ωB97X-D3(BJ) gives gaseous BrO2⁻ (singlet, anion of: bromine dioxide) a zero-point vibrational energy of 0.115 eV.